collision-limit rate theory on ωB97M-V//ωB97X-D3(BJ) predicts that the gas-phase protolysis WH3Cl2 + H2 → WH4Cl + HCl (remark: this method missed its lab check on rates; no saddle was found, and the real rate may be far lower; a second search found a slower path, over a saddle; strong spin-orbit coupling is left out) has a log10 of an upper limit on the reaction probability per collision at 100 °C in the high-pressure limit of -18.3, a log10 of an upper limit on the reaction probability per collision at 200 °C in the high-pressure limit of -14.2, a log10 of an upper limit on the reaction probability per collision at 300 °C in the high-pressure limit of -11.6 and a log10 of an upper limit on the reaction probability per collision at 400 °C in the high-pressure limit of -9.8.

harmonic transition-state theory on RPBE//rev-vdW-DF2 predicts that the reaction CHCHCCHCH* + O* → CHCHCCHC* + OH* on the Ir(100) surface has a log10 of the reverse rate coefficient in s⁻¹ per surface site at 300 °C, for unit coverages of the reacting species of 10.9.

TASK gives an O vacancy with 2 N in place of 2 O beside it near the interface of monoclinic HfO2(001) on amorphous SiO2 (0.2 Å into the monoclinic HfO2 from interface 1) (remark: one site in one model; involves a charge at which two N have bonded as N2 or its anion; the defect moves or rebonds away from this site; includes a wider rearrangement of the stack; the same calculation in HSE06 missed its lab check) a Fermi level above the monoclinic HfO2 VBM at which charge states +2 and 0 have equal formation energy of 1.91 eV.

r²SCAN+rVV10 gives the CF2 adsorption complex on clean Nb(110) (coverage 0.81 per nm², intact) (remark: this method missed its lab check; at best metastable, as a reacted form is lower in r2SCAN+rVV10) a ΔE_ads (negative means binding) of -2.77 eV.

DFT (PBEsol) predicts that the band of the N-H stretch of weakly hydrogen-bonded NH bonded to Hf and two Si (one mode per cell) at the reacting site after the step N-H* + Hf(NMe2)4 → N-Hf(NMe2)3* + HNMe2 on Si3N4 (amorphous, surface NH2: 4.3 nm⁻², surface NH: 4.3 nm⁻²) (1.2 nm² cell) (remark: not checked against measurements; one small patch, and a learned potential made the glass; the product may have lower forms; rough, from few k-points) has an IR intensity per cell summed over both in-plane directions of 550 km/mol.

DD-RSH-CAM predicts that fluorine replacing phosphorus in ordered In0.25Al0.75P [P-43m] (an ordered alloy) (remark: a further charge may be stable) has a highest thermodynamically stable charge state of 2 e and a lowest stable defect charge state of 0.00 e.

DFT-LDA predicts that perovskite BaZrO3 with 1 Zn for Zr and 1 O vacancy in 8 formula units (lowest arrangement found, stress-free, space group Cm, pseudocubic axes a ≤ b ≤ c, single domain at 0 K and fixed strain) (remark: the same calculation in r2SCAN+rVV10 missed its lab check; the cell is polar, so this may be a frozen ferroelectric's response) has a ⟨εs⟩ of 40.2, a static relative permittivity along the a axis of 38.4, a b-axis static dielectric constant of 38.4 and a static dielectric constant along c of 43.7.

ωB97X-D3(BJ) predicts that the protolytic elimination of HBr from Sc(OH)2Br + H2O to form Sc(OH)3 in the gas phase (remark: a structure keeps a stray imaginary mode) has a molar reaction entropy ΔrS at T = 298 K and p = 1 bar of -4.6 J/(mol K) and a ZPE contribution to the enthalpy of reaction of -10.7 kJ/mol.